DFT results

Ti₅Ru₈Al₃ (space group No. 10), neutral Ru-on-Al antisite (RuAl) (site 1 of 2), supercell of 32 atoms
functional: r²SCAN
average outward relaxation of the first-neighbor shell around the defect: 0.004 angstrom
maximum atomic displacement in the host lattice: 0.037 angstrom

Rh2CoAl3 (space group P4/mmm), neutral Co vacancy, 24-atom cell
functional: r²SCAN
average outward relaxation of the first-neighbor shell around the defect: -0.036 angstrom
maximum atomic displacement in the host lattice: 0.038 angstrom

Ca₃LaY₃Te₈ (space group No. 166), neutral Te-on-Ca antisite (TeCa), supercell of 30 atoms
functional: r²SCAN
remark: doubtful: the cell, or its vacuum, may be too small for this result
average outward relaxation of the first-neighbor shell around the defect: 0.228 angstrom
maximum atomic displacement in the host lattice: 0.526 angstrom

YRhAl₅ (space group No. 123), neutral Al-on-Y antisite (AlY), supercell of 56 atoms
functional: r²SCAN
average outward relaxation of the first-neighbor shell around the defect: -0.074 angstrom
maximum atomic displacement in the host lattice: 0.088 angstrom

PtNi₂Ga (space group No. 119), neutral Pt-on-Ni antisite (PtNi) (site 2 of 2), supercell of 32 atoms
functional: r²SCAN
average outward relaxation of the first-neighbor shell around the defect: 0.049 angstrom
maximum atomic displacement in the host lattice: 0.091 angstrom

LaCr6S8 (space group R-3), neutral Cr vacancy, 30-atom cell
functional: GGA-PBEsol
remark: doubtful
average outward relaxation of the first-neighbor shell around the defect: 0.010 angstrom
maximum atomic displacement in the host lattice: 0.106 angstrom

Ni₄CuIn (space group No. 216), neutral In-on-Ni antisite (InNi), supercell of 24 atoms
functional: r²SCAN
remark: not the ground state; doubtful
average outward relaxation of the first-neighbor shell around the defect: 0.068 angstrom
maximum atomic displacement in the host lattice: 0.121 angstrom

HfTa₅N₆ (space group No. 164), neutral N vacancy (VN) (site 1 of 3), supercell of 48 atoms
functional: r²SCAN
average outward relaxation of the first-neighbor shell around the defect: 0.046 angstrom
maximum atomic displacement in the host lattice: 0.051 angstrom